Calculated properties

Q: What does r2SCAN+rVV10 give for C2H5N4O3PZn in No. 15?
A: The elastic stiffness C46 is -4.6 GPa.

Task: estimate the r2SCAN+rVV10 result for MnZrSe4 in C2/m.
Answer: elastic stiffness C11 34.2 GPa, elastic stiffness C12 21.6 GPa, elastic stiffness C13 24.6 GPa, elastic stiffness C22 108 GPa, elastic stiffness C23 16.8 GPa and elastic stiffness C33 76.9 GPa

Q: What does r²SCAN give for Cu2Se3S in No. 6?
A: The elastic stiffness C46 is 0.9 GPa.

Task: estimate the r²SCAN result for ZrIn5 in Cm (remark: elastically unstable).
Answer: elastic stiffness C46 -13.3 GPa

Task: estimate the r2SCAN+rVV10 result for K2PtTe2 in No. 71.
Answer: elastic stiffness C11 93.7 GPa, elastic stiffness C12 20.8 GPa, elastic stiffness C13 10.3 GPa, elastic stiffness C22 42.8 GPa, elastic stiffness C23 13.9 GPa and elastic stiffness C33 44.0 GPa

Task: estimate the r²SCAN result for Y2RuPt3Al4 in No. 115.
Answer: elastic stiffness C11 191 GPa, elastic stiffness C12 114 GPa, elastic stiffness C13 111 GPa, elastic stiffness C33 188 GPa, elastic stiffness C44 36.2 GPa and elastic stiffness C66 55.6 GPa

Q: What does r²SCAN give for Ba2CrO5 in No. 12 (remark: elastically unstable)?
A: The elastic stiffness C44 is -2.1 GPa, the elastic stiffness C55 is 21.4 GPa, the elastic stiffness C66 is 17.8 GPa, the elastic stiffness C15 is 5.6 GPa, the elastic stiffness C25 is 2.6 GPa and the elastic stiffness C35 is -12.6 GPa.

Task: estimate the r²SCAN result for LaMnRhSi2 in I-4m2.
Answer: elastic stiffness C11 206 GPa, elastic stiffness C12 75.4 GPa, elastic stiffness C13 79.0 GPa, elastic stiffness C33 184 GPa, elastic stiffness C44 91.8 GPa and elastic stiffness C66 78.9 GPa

Task: estimate the r2SCAN+rVV10 result for SrGa2Bi in No. 11.
Answer: elastic stiffness C11 56.0 GPa, elastic stiffness C12 30.6 GPa, elastic stiffness C13 28.3 GPa, elastic stiffness C22 59.0 GPa, elastic stiffness C23 31.9 GPa and elastic stiffness C33 78.3 GPa

Task: estimate the r²SCAN result for Ca2GaNbO6 in No. 12.
Answer: elastic stiffness C46 6.6 GPa

Q: What does r2SCAN+rVV10 give for BiIn2Se4 in No. 74?
A: The elastic stiffness C11 is 66.8 GPa, the elastic stiffness C12 is 43.1 GPa, the elastic stiffness C13 is 45.3 GPa, the elastic stiffness C22 is 71.2 GPa, the elastic stiffness C23 is 52.1 GPa and the elastic stiffness C33 is 62.8 GPa.

Q: What does r²SCAN give for FePt6Cu in P4/mmm?
A: The elastic stiffness C11 is 332 GPa, the elastic stiffness C12 is 200 GPa, the elastic stiffness C13 is 207 GPa, the elastic stiffness C33 is 327 GPa, the elastic stiffness C44 is 108 GPa and the elastic stiffness C66 is 98.5 GPa.

Q: What does r2SCAN+rVV10 give for Y2Bi2O in C2/m?
A: The elastic stiffness C46 is -4.8 GPa.

Task: estimate the r²SCAN result for Ni2Cu7Zn3 in I4/mmm.
Answer: elastic stiffness C11 196 GPa, elastic stiffness C12 140 GPa, elastic stiffness C13 142 GPa, elastic stiffness C33 193 GPa, elastic stiffness C44 89.3 GPa and elastic stiffness C66 91.6 GPa

Q: What does r2SCAN+rVV10 give for C34H18O20Sr5 in No. 2?
A: The elastic stiffness C45 is 2.7 GPa, the elastic stiffness C46 is -0.4 GPa and the elastic stiffness C56 is 1.3 GPa.

Task: estimate the r2SCAN+rVV10 result for BiPaS4 in No. 12.
Answer: elastic stiffness C11 32.2 GPa, elastic stiffness C12 13.9 GPa, elastic stiffness C13 29.2 GPa, elastic stiffness C22 109 GPa, elastic stiffness C23 29.8 GPa and elastic stiffness C33 63.3 GPa

Q: What does r²SCAN give for NaN3 in C2/m?
A: The elastic stiffness C44 is 2.4 GPa, the elastic stiffness C55 is 16.0 GPa, the elastic stiffness C66 is 12.2 GPa, the elastic stiffness C15 is 15.8 GPa, the elastic stiffness C25 is 0.2 GPa and the elastic stiffness C35 is 21.6 GPa.

Q: What does r²SCAN give for Sc3CoCu in Fmmm?
A: The elastic stiffness C11 is 175 GPa, the elastic stiffness C12 is 46.1 GPa, the elastic stiffness C13 is 45.4 GPa, the elastic stiffness C22 is 113 GPa, the elastic stiffness C23 is 71.7 GPa and the elastic stiffness C33 is 129 GPa.

Q: What does r²SCAN give for CaCuGeO4·H2O in No. 14?
A: The elastic stiffness C46 is 2.4 GPa.

Task: estimate the r²SCAN result for Mg3Pd2Zn4 in No. 12.
Answer: elastic stiffness C46 8.0 GPa

Task: estimate the r²SCAN result for Zr(C2O4)(OH)2 in No. 15.
Answer: elastic stiffness C46 2.8 GPa

Task: estimate the r²SCAN result for RbLiS in No. 129.
Answer: elastic stiffness C11 53.1 GPa, elastic stiffness C12 14.1 GPa, elastic stiffness C13 17.7 GPa, elastic stiffness C33 40.4 GPa, elastic stiffness C44 12.6 GPa and elastic stiffness C66 28.5 GPa

Q: What does r²SCAN give for SrHf4(PO4)6 in No. 148?
A: The elastic stiffness C11 is 108 GPa, the elastic stiffness C12 is 11.0 GPa, the elastic stiffness C13 is 58.1 GPa, the elastic stiffness C33 is 150 GPa, the elastic stiffness C44 is 68.9 GPa and the elastic stiffness C14 is -14.8 GPa.

Q: What does r²SCAN give for Sr3RhCu in No. 11?
A: The elastic stiffness C11 is 59.0 GPa, the elastic stiffness C12 is 14.7 GPa, the elastic stiffness C13 is 6.5 GPa, the elastic stiffness C22 is 57.7 GPa, the elastic stiffness C23 is 21.7 GPa and the elastic stiffness C33 is 32.7 GPa.